Calculated properties

* Ru2Ca2O7 (#46): r²SCAN pressure coefficient of the band gap dE_g/dP -1.4 meV/GPa, calculated hydrostatic deformation potential of the gap (dE_g/dlnV) 0.21 eV, calculated dE_g^dir/d ln V 0.19 eV, d ln M/d ln V 0.05, bulk modulus (K) 156 GPa
* Mn4MoZr (#216): r²SCAN ħω_p 1.67 eV, rms electron group velocity at EF 1.64 ×10⁵ m/s, ρ0λ product 31.8 ×10⁻¹⁶ Ω m²
* Hf4C2Te (#166): r²SCAN calculated energy gap 0.00 eV
* Ni2Mg3Ge2 (#57): r²SCAN first-neighbor distance r(Ni–Ge) 2.31 angstrom, first-neighbor distance r(Mg–Ni) 2.64 angstrom, first-neighbor distance r(Mg–Ge) 2.72 angstrom
* Cs2Bi2PaS6 (C2/m): r2SCAN+rVV10 local magnetic moment on Pa 0.93 Bohr magnetons
* ReMoCs3O8 (#160): r²SCAN Cs 5p electron count per atom (filled states) 5.9, occupied Cs 5p band centre relative to the VBM -5.96 eV, Mo 4d electron count per atom (filled states) 3.5, occupied Mo 4d band centre relative to the VBM -2.75 eV, Re 5d electron count per atom (filled states) 3.9, occupied Re 5d band centre relative to the VBM -5.10 eV
* Pt2Sc3Si3 (#63): r²SCAN calculated SOC-corrected band gap 0.00 eV
* Rb2Ni3InF12 (R-3m): r2SCAN+U Rb 4p electron count per atom (filled states) 6.0, centroid of the occupied Rb 4p PDOS (EF = 0) -8.76 eV, Ni 3d electron count per atom (filled states) 8.0, centroid of the occupied Ni 3d PDOS (EF = 0) -2.35 eV, In 5s electron count per atom (filled states) 0.4, centroid of the occupied In 5s PDOS (EF = 0) -5.77 eV
* Rh5Mg3B2 (#127): r²SCAN ratio of absorption cross-section to particle volume for a small sphere suspended in water at wavelengths of 400 to 700 nm 21 μm²/μm³, ratio of absorption cross-section to particle volume for a small sphere suspended in water at wavelengths of 700 to 1350 nm 6.0 μm²/μm³
* Zn2Co4Mn (#65): r²SCAN Mn 3d electron count per atom (filled states) 5.8, centroid of the occupied Mn 3d PDOS (EF = 0) -2.36 eV, Co 3d electron count per atom (filled states) 7.8, centroid of the occupied Co 3d PDOS (EF = 0) -2.83 eV, Zn 3d electron count per atom (filled states) 10, centroid of the occupied Zn 3d PDOS (EF = 0) -7.45 eV
* ZnPt2Hf (#59): r²SCAN enthalpy of formation -0.99 eV atom⁻¹
* Pt4Sr2Si3Sb (#115): r²SCAN hyperbolic bandwidth 0.00 eV, interband ε2 averaged over 800–2500 nm 31
* CoTiP2O8 (#2): r2SCAN+U K0 60 GPa
* Ca4SiAs (#123): r²SCAN Si 3p electron count per atom (filled states) 4.5, centroid of the occupied Si 3p PDOS (EF = 0) -1.84 eV, As 4s electron count per atom (filled states) 1.8, centroid of the occupied As 4s PDOS (EF = 0) -11.14 eV, As 4p electron count per atom (filled states) 5.0, centroid of the occupied As 4p PDOS (EF = 0) -3.13 eV
* Sr(NH3)2I2 (C2/m): r2SCAN+rVV10 mean Bader charge on strontium atoms 1.59 e, mean Bader charge on nitrogen atoms -1.22 e, mean Bader charge on hydrogen atoms 0.40 e, mean Bader charge on iodine atoms -0.76 e
* MnIn(BF4)F2 (C2): r2SCAN+U Mn-site Vzz -12.7 ×10²¹ V/m², asymmetry parameter η of the Mn EFG tensor 0.13, magnitude of the Mn quadrupole coupling constant 102 MHz, Mn NQR frequency ν_NQR (highest line) 30.4 MHz, In-site Vzz 13.4 ×10²¹ V/m², asymmetry parameter η of the In EFG tensor 0.36
* Mn3SrTl4F12 (#229): HSE max abs(m) in Mn atomic spheres 4.18 Bohr magnetons
* Pt3Co2Fe3 (#71): r²SCAN local magnetic moment on Co 1.98 Bohr magnetons
* IrAg2KCl6 (#148), Ir-193 Mossbauer data: r2SCAN+rVV10 δ(Ir) relative to metallic Ir -1.94 mm/s
* BiRb4H (#63): HSE calculated energy gap 1.06 eV
* C10H7BrN2O2 (#2): r2SCAN+rVV10 second-order elastic constant C45 -4.4 GPa, second-order elastic constant C46 2.3 GPa, second-order elastic constant C56 -1.9 GPa
* TlCoNpS3 (Cmcm): r²SCAN Tl 6s electron count per atom (filled states) 1.9, occupied Tl 6s band centre relative to the VBM -5.05 eV, Tl 6p electron count per atom (filled states) 0.8, Co 3d electron count per atom (filled states) 7.6, occupied Co 3d band centre relative to the VBM -2.15 eV, Np 6d electron count per atom (filled states) 2.4
* SnH6C2OSF2 (#2): r2SCAN+rVV10 electron DOS mass mde 2.6 m_0, effective density of states in the conduction band at 300 K 1e+20 cm⁻³, energy separation between the two lowest conduction bands 0.06 eV, valence-band hole effective mass 3.2 m_0, density of states effective mass of holes 4.8 m_0, NV (300 K) 2.6e+20 cm⁻³
* Zn2Ba2Ge (#12): r²SCAN bulk modulus (K) 29.2 GPa